Calculated properties

Formula & System & Theory & Remark & Transition level above valence band of Si0.75Ge0.25 (+1/0) [eV] & Transition level above valence band of Si0.75Ge0.25 (0/-1) [eV] \\
\hline
V_Si defect in the near-interface region of SiO₂-on-Si₀.₇₅Ge₀.₂₅(110) with Si₀.₇₅Ge₀.₂₅ pseudomorphically strained to Si & 8.5 Å into Si₀.₇₅Ge₀.₂₅ from interface no. 2, site having 1 Ge and 3 Si atoms as bonding partners & HISS & one site in one model; a nearby site is lower; a lower state of another sort isn't counted; the same calculation in HSE06 missed its lab check & 0.03 & 0.70 \\